Simulation summary

At the optB88-vdW//rev-vdW-DF2 level, AlI3 adsorbed on Al/Ni-terminated NiAl(110) (remark: the same calculation in rev-vdW-DF2 missed its lab check on binding energies) shows a harmonic free energy of adsorption at 10 Pa (200 °C) of -0.74 eV, a harmonic free energy of adsorption at 10 Pa (300 °C) of -0.47 eV and a harmonic free energy of adsorption at 10 Pa (400 °C) of -0.22 eV.

At the LAK on r²SCAN geometries level, an O atom (bonded to 1 In and 2 Ga; 3.04 Å from the defect) at an O vacancy holding two H (charge 0; as two H on metals; the missing O was bonded to 2 In and 2 Zn; nearest metals In at 2.0 Å, Zn at 2.2 Å, In at 2.3 Å, Zn at 2.5 Å and Zn at 3.5 Å) in amorphous InGaZnO4 of low density (5.53 g/cm³) (remark: such values missed their lab check; a learned potential made the glass) shows a quadrupole coupling C_Q of ¹⁷O of 3.72 MHz.

At the HSE06 level, oxygen vacancy with incorporated chlorine near the interface between amorphous HfO2 and the amorphous InGa3Zn2O8 beneath it (depth in a-InGa3Zn2O8 = 0.7 Å, relative to interface 1) (remark: one site in one model) shows a net spin moment (charge state +1) of 0.00 μB, a length of the Cl atom's shortest bond, to Zn (charge state +1) of 2.266 Å and an intrinsic atomic orbital (IAO) charge of the Cl atom (charge state +1) of -0.40 e.

At the DD-PBE0 on HSE06 geometries level, the F_{C}–N_{C} complex in 4H-SiC (P6_3mc, hexagonal) (4H polytype, charge +1, spin 1/2, on the hexagonal site of C and the quasi-cubic site of C, about C1 symmetry, nucleus: Si with 3 C at 1.87 to 1.98 Å, 3.21 Å from the atom with the most spin) (remark: this charge is never the stable one; rough, as it's sensitive to the k-mesh; the isotropic part lacks core polarization) shows an isotropic ²⁹Si hyperfine coupling a of -118 MHz and an axial ²⁹Si hyperfine coupling b (A∥ = a + 2b) of -10.3 MHz.

At the RPBE on r²SCAN+rVV10 geometries level, a monoclinic P21/c ZrO2 (001) film sandwiched between short-circuited Ru(0001) electrodes (8 cation planes thick, clamped to the polar phase's lattice, twofold axis a along the polar phase's long axis, hcp Ru strained to fit the film, abrupt single-domain model) (remark: not checked against measurements; the electrode is strained by up to 5.5%) shows an energy relative to the same capacitor with a polar film of -86 meV per formula unit and a part of the energy relative to the polar capacitor that comes from the two interfaces and the field of -0.15 J/m².

According to r2SCAN, a Ga atom (bonded to 5 O; 3.61 Å from the defect) at an O vacancy holding one H (charge +1; as H on metal; the missing O was bonded to 1 Ga and 3 Zn; nearest metals Zn at 1.7 Å, Zn at 1.9 Å, Zn at 2.1 Å, Ga at 2.7 Å and In at 3.5 Å) in amorphous mixed oxide of indium, gallium and zinc in the atomic proportions 1:2:1 (remark: not checked against measurements; a learned potential made the glass; without the cell's charged background, about 0.2 eV higher per unit of positive charge; with the core hole its sign may differ) has an initial-state Ga 1s binding-energy shift (relative to its element's mean in the defect-free film) of -0.24 eV and an initial-state Ga 1s binding-energy shift (relative to the same atom without the defect) of 0.04 eV.

According to PBEsol on HSE06 geometries, the N_{O}–Si_{Hf} complex in baddeleyite-type HfO2 (charge 0, spin 1/2, on the O site with 4 Hf at a mean 2.20 Å, about C1 symmetry, nucleus: O with 1 Si at 1.65 Å and 2 Hf at 2.07 to 2.16 Å, 2.65 Å from the atom with the most spin) (remark: this charge is never the stable one) has an isotropic ¹⁷O hyperfine coupling a of -4.18 MHz, an axial ¹⁷O hyperfine coupling b (A∥ = a + 2b) of -3.62 MHz, a quadrupole coupling eQVzz/h of ¹⁷O of -2.32 MHz and a net spin on the atom (in its Voronoi cell) of 0.021 electrons.

According to optB88-vdW//r²SCAN+rVV10, the reaction [C2H5O]* + HfCl4 → Cl* + [C2H5O]HfCl3 at a full inhibitor layer of ethanol (bound by EtOH → C2H5O* + ½ H2; 6.7 per nm²) on clean (100) surface of TiN (cell footprint 1.78 nm²) (remark: not checked against measurements; in the adsorbed product the ligand only bridges to the surface) has a reaction energy (from the separated reactants to the adsorbed products) of 0.68 eV.

At the r²SCAN+rVV10 level, SiH4 adsorbed on Cl-terminated Si(111), with one Cl on each top Si atom (associative (non-dissociative) adsorption at 0.87 nm⁻²) shows a deformation energy of the surface of 0.00 eV, a deformation energy of the adsorbate of 0.00 eV, an interaction energy of the deformed adsorbate and surface of -0.14 eV, a nonlocal dispersion term of the adsorption energy of -0.10 eV, a zero-point energy change on adsorption of 0.02 eV and a highest harmonic wavenumber of the adsorbate of 2238 cm-1.

According to DD-r²SCAN, the Pt_{Ge} defect in diamond-cubic Ge (Fd-3m, cubic) (net spin moment: 1 μB for charge +1, 0 μB for charge 0) (remark: the spin is unsure; other motions may carry the capture; such barriers missed their lab check, and real ones can be far lower) has a Marcus capture barrier (electron capture at charge +1) of 0.82 eV.

According to rev-vdW-DF2, Al(acac)Cl2* → AlCl2* + acac* on the Al/Co-terminated CoAl(110) surface (acac: acetylacetonate) (remark: this method missed its lab check) has an activation barrier from the adsorbed reactant of 0.82 eV and an energy of the transition state relative to the gas-phase reactant of -1.30 eV.

According to LAK + Landauer transport, Zn guest atoms at the symmetric (10-11)[1-210] tilt boundary of hcp Ru (Ru-site substitution, solute areal density 2.53 nm⁻²) (remark: the same calculation in r2SCAN missed its lab check on pure metals' clean boundaries; may not be converged) has a specific resistance added to the clean boundary's of 0.262 fΩ m², a specific resistance of 0.550 fΩ m², a mean electron reflection probability of 47.3 % and a Landauer conductance per area of 0.8587 ×10¹⁵ S/m².

At the r²SCAN+rVV10 on rescaled rev-vdW-DF2 geometries level, inward diffusion of B at the Ru/Si-terminated CsCl-type RuSi(110) surface (B coverage 1.4 atoms/nm², from the most stable surface site to the most stable subsurface site up to 2.15 Å deep) (remark: not checked against measurements) shows an overall barrier (without zero-point energy) of 0.20 eV.

At the harmonic transition-state theory on r²SCAN+rVV10//rev-vdW-DF2 level, cleavage of the bond between Al and CH3CH(CH2)CH3 in CpAl(CH3CH(CH2)CH3)2* yielding CpAl(CH3CH(CH2)CH3)* + CH3CH(CH2)CH3* on the Al/Rh-terminated RhAl(110) slab (remark: the same calculation in rev-vdW-DF2 missed its lab check on barriers) shows a log10 of the forward rate constant in s⁻¹ (200 °C) of 8.1, a log10 of the forward rate constant in s⁻¹ (300 °C) of 8.8, a log10 of the forward rate constant in s⁻¹ (400 °C) of 9.3, a log10 of the backward rate constant in s⁻¹ (300 °C, per site at unit coverages) of 6.3 and a log10 of the reaction probability per collision from the gas (300 °C) of 0.0.

At the G0W0 from r²SCAN + r²SCAN+rVV10 relaxation energies level, the La_{Mo} defect in 2H-MoSe2 (P6_3/mmc, hexagonal) (remark: less sure for a partly filled d or f shell; a charge may not be stable; not converged with the cell's size; not checked against measurements) shows a transition level above valence band (-2/-3) of 1.19 eV.

At the harmonic transition-state theory on RPBE//rev-vdW-DF2 level, the reaction Rh(cod)(Cp)* → Rh(cyclo[CCHCHCHCH])(cod)* + H* on Rh(111) precovered with 5.7 NH per nm² (1.57 nm² cell, cod: 1,5-cyclooctadiene) (remark: any barrier to entering the layer is left out; may be too fast, as any rise to the separated fragments isn't counted) shows a log10 of the reaction probability per collision from the gas (300 °C, if the layer doesn't block it) of -19.8.

According to DD-PBE0, N-doped amorphous Ga-Zn-O (one N_O, Ga:Zn = 1:5) (mean across sites) (remark: a learned potential made the glass; not checked against measurements, and a related check on crystals missed; a single hole may be bound too weakly) has an effective correlation energy U of 0.37 eV.

At the HSE06 (relaxed in HSE06) level, hydrogen interstitial defect in amorphous In-Ga-Zn oxide of metal composition In:Ga:Zn = 2:1:2 (electron chemical potential at the CBM, ½H2 as the reservoir) (remark: a learned potential made the glass; not checked against measurements) shows a standard deviation over samples of the formation energy at the most stable site (charge +1) of 0.14 eV and a standard deviation over samples of the formation energy at the most stable site (charge -1, counting only the hydride at -1) of 0.16 eV.

At the PBEsol level, atomic N_ads on the (111) face of Cu (Fm-3m, cubic) (unreconstructed vicinal (557) surface with A-type steps (close-packed, square microfacet), terrace width 12.4 Å, one N per 7.6 Å of step length, N in the hcp hollow site at the terrace center, bound to 3 terrace Cu atoms) (remark: not checked against measurements) shows an energy relative to its best terrace site of 0.11 eV.

At the ωB97M-V//PBE0-D3(BJ) level, the gas-phase reaction TiCp(OMe)3 + HF → TiCpF(OMe)2 + MeOH (remark: not checked against measurements; the reactants first form a complex; the barrier from the reactants' complex may be much higher) shows an activation enthalpy at 298 K (one step, from separated reactants) of -16.1 kJ/mol, a Gibbs energy of activation at 298 K and 1 bar (one step, from separated reactants) of 33 kJ/mol, a Gibbs energy of activation at 500 K and 1 bar (one step, from separated reactants) of 66 kJ/mol and a Gibbs energy of activation at 700 K and 1 bar (one step, from separated reactants) of 99 kJ/mol.

At the rev-vdW-DF2//r²SCAN+rVV10 level, (dimethylamino)trimethylsilane adsorbed on clean (100) surface of TiC (cell footprint 1.21 nm²) (remark: not checked against measurements) shows a molecular adsorption energy (negative if bound) of -0.95 eV.

According to r2SCAN, a Zn atom (bonded to 4 O; 3.41 Å from the defect) at interstitial H (charge -1; as a hydroxyl; nearest metals Ga at 2.3 Å, Ga at 2.4 Å, Zn at 2.6 Å, Zn at 2.6 Å and Zn at 2.6 Å) in amorphous In-Ga-Zn oxide (In:Ga:Zn = 2:1:1) (remark: such values missed their lab check; a learned potential made the glass; it may ionize in a larger cell; metals trap two of the electrons, and in HSE06 such forms are almost never as stable as charge +1; the sign means little, as η is near 1) has a quadrupole coupling C_Q of ⁶⁷Zn of -17.0 MHz and a field-gradient asymmetry η of 0.96.

According to DD-PBE0 on r²SCAN+rVV10 geometries, a (111) superlattice of perovskite SrTiO3 and CaTiO3 (1 and 3 cation planes in turn, stress-free, space group P21) (remark: not checked against measurements) has a theoretical band gap of 3.81 eV.

At the r²SCAN+rVV10 level, a surface W atom (bonded to 10 W, and to 2 N of the adsorbate; level with the adsorbate-free surface's top heavy atom; one of 2 alike) beside reacted N2O (split into N2 (on W) and O (on W)) on bare W(110) (coverage 0.88 per nm²) (remark: other products may be lower) shows a shortest bond length W-W of 2.68 Å, a longest bond length W-W of 3.25 Å, a shortest bond length W-N (to the adsorbate) of 2.20 Å and a longest bond length W-N (to the adsorbate) of 2.22 Å.

At the r²SCAN+rVV10 level, polar orthorhombic (Pca21) HfO2 with Ce on 6.25% of the cation sites (stress-free, one quasi-random Hf30Ce2O64 cell, uniform polarization reversal with the polar and spacer layers swapping roles) (remark: not checked against measurements; another path to the same state is lower) shows a switching barrier of 84.2 meV per formula unit.

According to a collision-limit estimate on r²SCAN-D4//PBE0-D3(BJ), the gas-phase reaction GeH3Cl → GeH3 + Cl (remark: not checked against measurements) has a log10 of an upper bound on the high-pressure rate constant in s⁻¹ (200 °C) of -26.9, a log10 of an upper bound on the high-pressure rate constant in s⁻¹ (300 °C) of -19.3 and a log10 of an upper bound on the high-pressure rate constant in s⁻¹ (400 °C) of -14.0.

According to ωB97X-D3(BJ), gaseous CuCl2⁺ (singlet, rearranged, cation of: copper dichloride) has a zero-point energy of 0.047 eV.

According to transition-state theory on HSE06-D3(BJ)//r²SCAN+rVV10, GeCl4 adsorbed on methylated amorphous SiO2 as a model for SiOCH, with 2.8 Si–CH3 nm⁻² and 1.4 OH nm⁻² (in-plane cell area 1.45 nm², pressure of the gas 10 Pa) (remark: not checked against measurements; one patch of a glass that a learned potential made; the slab may have a lower form) has a log10 of the equilibrium fractional coverage by the intact molecule, ignoring reactions (250 °C) of -6.9.

According to ωB97M-V//ωB97X-D3(BJ), gaseous HfF2Cl (name: chlorodifluorohafnium) (remark: not checked against measurements) has a vertical ionization energy of 8.23 eV, an adiabatic ionization energy of 7.93 eV, a vertical electron affinity of 1.26 eV, an adiabatic electron affinity of 1.29 eV and an anion vertical detachment energy of 1.39 eV.

According to optB88-vdW//rev-vdW-DF2, the surface reaction IrCl(ads) + H(ads) → Ir(ads) + HCl(ads) on IrAl(110), Al/Ir-terminated (remark: this method puts whole depositions too far uphill) has a reaction energy (each species adsorbed separately) of 1.87 eV.

At the HISS level, an interstitial O2 molecule in amorphous In-Ga-Zn oxide (In:Ga:Zn = 3:1:1) (at a site beside a void where it rests at charge 0 as a triplet O2 molecule, with O bonded to no metal, and O bonded to no metal) (remark: a learned potential made the glass; not checked against measurements, and a related check on crystals missed; one site in one model) shows an effective correlation energy U of 0.63 eV.

According to r²SCAN ΔSCF on HSE06 geometries, a Si atom (bonded to 4 N at 1.69 to 1.80 Å; 4.3 Å into the amorphous Si3N4 from the interface) in a stack of Si3N4-covered Si(001) (remark: atoms' shifts narrowly missed their lab check; one small model of the interface; the frozen core made Si's shifts 12% too large in test molecules; includes this model's interface dipole) has a core-level Si 2p binding-energy shift (relative to the mean line inside the Si) of 3.06 eV.